First-principles data

When a neutral Cu interstitial defect in MgSn3Zn2O6 (magnesium tin zinc oxide) in Cm (24 atoms/cell) is calculated with rVV10 (remark: doubtful: a label or description may not fit the structure that was computed), the calculated largest energy gap near the Fermi level is 0.565 eV and the calculated energy separation between the highest filled and lowest empty states is 0.000 eV.
We ran HLE17 on a (100)-oriented surface of Sr2Pd4P3 (strontium palladium phosphide) in I-4m2 (slab thickness = 8.4 Å) and found that its average DOS within approximately ±0.2 eV of the Fermi level is 0.415 states/eV per atom.
We ran HSE06+D3 on a sheet of BiSb2GaTe6 in Cm (3 layers) and found that its calculated E_g is 0.79 eV.
We ran DFT (LDA) on a film with its surfaces parallel to the (110) planes of Rb3Bi intermetallic (approximately 10 Å thick, with K on the outermost Rb sites) and found that its average DOS within approximately ±0.2 eV of the Fermi level is 0.617 states/eV per atom.